{"compound": "parkerite-type Rh3Bi2S2", "system": "r2SCAN structure, axes c < b < a", "method": "r2SCAN + Boltzmann transport with a constant relaxation time", "remark": "this method missed its lab check on Hall coefficients for a constant mean free path; a component's sign depends on the scattering that is assumed; so anisotropic that a polycrystal's value can lie far from the mean", "ordinary weak-field Hall coefficient at 295 K (negative if electron-like) (averaged over directions) [×10⁻¹⁰ m³/C]": -1.29}